La4Ti3O12 [R-3, No. 148] by DD-r²SCANH with spin-orbit coupling -> excess of the least direct gap over the band gap by DD-r2SCANH 0.00 eV
B-Nb2O5 [C2/c] by DD-r²SCANH with spin-orbit coupling -> excess of the least direct gap over the band gap by DD-r2SCANH 0.15 eV
BeZnSn2As4 [I-4, No. 82] by DD-r²SCANH with spin-orbit coupling -> excess of the least direct gap over the band gap by DD-r2SCANH 0.00 eV
RuGa2 [Fddd, No. 70] by DD-r²SCANH with spin-orbit coupling -> excess of the least direct gap over the band gap by DD-r2SCANH 0.88 eV
NaAlTe2 [I4/mcm] by DD-r²SCANH with spin-orbit coupling -> excess of the least direct gap over the band gap by DD-r2SCANH 0.10 eV
MgBeSn2P4 [I-4, No. 82] by DD-r²SCANH with spin-orbit coupling -> excess of the least direct gap over the band gap by DD-r2SCANH 0.08 eV
CaO2 [Pa-3, No. 205] by DD-r²SCANH -> excess of the least direct gap over the band gap by DD-r2SCANH 0.00 eV
Sb4Se3S3 [P2_1/m, No. 11] by DD-r²SCANH with spin-orbit coupling -> excess of the least direct gap over the band gap by DD-r2SCANH 0.11 eV
CdZn2O3 [Cmc2_1, No. 36] by DD-r²SCANH with spin-orbit coupling -> excess of the least direct gap over the band gap by DD-r2SCANH 0.00 eV
Ga2SbAs [I-42d] by DD-r²SCANH with spin-orbit coupling -> excess of the least direct gap over the band gap by DD-r2SCANH 0.00 eV
NaZnP [P4/nmm] by DD-r²SCANH with spin-orbit coupling -> excess of the least direct gap over the band gap by DD-r2SCANH 0.00 eV
Li7NbO6 [R3] by DD-r²SCANH with spin-orbit coupling -> excess of the least direct gap over the band gap by DD-r2SCANH 0.25 eV
Bi2Si2O7 [C2/m, No. 12] by DD-r²SCANH with spin-orbit coupling -> excess of the least direct gap over the band gap by DD-r2SCANH 0.05 eV
TiW2O8 [P2/c, No. 13] by DD-r²SCANH with spin-orbit coupling -> excess of the least direct gap over the band gap by DD-r2SCANH 0.15 eV
KLiSi2O5 [P2_1, No. 4] by DD-r²SCANH -> excess of the least direct gap over the band gap by DD-r2SCANH 0.08 eV
ScNbO4 [C2/c, No. 15] by DD-r²SCANH with spin-orbit coupling -> excess of the least direct gap over the band gap by DD-r2SCANH 0.15 eV
Sr2PbO4 [Pbam, No. 55] by DD-r²SCANH with spin-orbit coupling -> excess of the least direct gap over the band gap by DD-r2SCANH 0.23 eV
MgCd2ZnSe4 [I-4, No. 82] by DD-r²SCANH with spin-orbit coupling -> excess of the least direct gap over the band gap by DD-r2SCANH 0.00 eV
WSeS [P-3m1, No. 164] by DD-r²SCANH with spin-orbit coupling -> excess of the least direct gap over the band gap by DD-r2SCANH 0.58 eV
ZrNbO4F [Cc, No. 9] by DD-r²SCANH with spin-orbit coupling -> excess of the least direct gap over the band gap by DD-r2SCANH 0.20 eV
orthorhombic SrSnO3 [Pnma, No. 62] by DD-r²SCANH with spin-orbit coupling -> excess of the least direct gap over the band gap by DD-r2SCANH 0.05 eV
CuInSnSe4 [I-4, No. 82] by DD-r²SCANH with spin-orbit coupling -> excess of the least direct gap over the band gap by DD-r2SCANH 0.00 eV
Li10Zn4O9 [P4_2/nmc, No. 137] by DD-r²SCANH with spin-orbit coupling -> excess of the least direct gap over the band gap by DD-r2SCANH 0.00 eV
TlSb(PO4)2 [P-3, No. 147] by DD-r²SCANH with spin-orbit coupling -> excess of the least direct gap over the band gap by DD-r2SCANH 0.58 eV